Simulation summary

Compound, Symmetry, Functional, Formation enthalpy [eV per atom]
AuMgGd, "P-62m, hexagonal", PBE, -0.69